DFT results

Crystal; Theory; Remark; log10 of the rate constant of the forward reaction in s⁻¹ at 200 °C; log10 of the rate constant of the forward reaction in s⁻¹ at 300 °C; log10 of the rate constant of the forward reaction in s⁻¹ at 400 °C; log10 of the reverse reaction rate per site in s⁻¹ at unit coverages and 300 °C
CH3NCNCH2* → CH3NCN* + CH2* on Si-terminated CoSi2(111); harmonic transition-state theory on r2SCAN+rVV10//rev-vdW-DF2; the same calculation in rev-vdW-DF2 missed its lab check on barriers; 3.6; 5.3; 6.4; 1.4